Computed values

Crystal, Symmetry, Case, Functional, Theoretical VBM–CBM gap [eV]
orthorhombic strontium gallium germanide (Sr2Ga3Ge), "Pmm2, No. 25", -, HSE06, 0.0
rhombohedral InGaPAs, "R3m, No. 160", -3% equibiaxial strain in (0001), r²SCAN, 0.5